DFT results

AgCuSe4Sn2 (space group Fmm2, no. 42)
functional: r²SCAN+rVV10
cell volume per atom: 25.2 Å3/atom

C36H34N2 (space group P-1)
functional: r²SCAN+rVV10
cell volume per atom: 9.0 Å3/atom

Ni2VZn (space group P4/mmm, no. 123)
functional: r2SCAN
cell volume per atom: 11.6 Å3/atom

Ag2BiCl5 (space group C2/c)
functional: r²SCAN+rVV10
cell volume per atom: 25.7 Å3/atom

AgF6K2Pb (space group P21/c, no. 14)
functional: r2SCAN
cell volume per atom: 17.6 Å3/atom

Rh4TiZn3 (space group P4/mmm, no. 123)
functional: r2SCAN
cell volume per atom: 13.5 Å3/atom

Ra6S5 (space group C2/m)
functional: r²SCAN+rVV10
cell volume per atom: 39.2 Å3/atom

LaPd4Sr3 (space group P4/mmm, no. 123)
functional: r2SCAN
cell volume per atom: 25.4 Å3/atom

CsNaPbS2 (space group C2/m, no. 12)
functional: r²SCAN+rVV10
cell volume per atom: 33.4 Å3/atom

Co2PtY6 (space group Immm, no. 71)
functional: r2SCAN
cell volume per atom: 24.0 Å3/atom

B4CrTa (space group Immm, no. 71)
functional: r2SCAN
cell volume per atom: 8.7 Å3/atom

S4SiSn2 (space group P21/m, no. 11)
functional: r²SCAN+rVV10
cell volume per atom: 24.1 Å3/atom